First-principles data

r2SCAN meta-GGA run on Au4PtMg (C2/c) finished: states at the Fermi level per eV per atom of its element (Pt 5d) = 0.41, states at the Fermi level per eV per atom of its element (Au 5d) = 0.098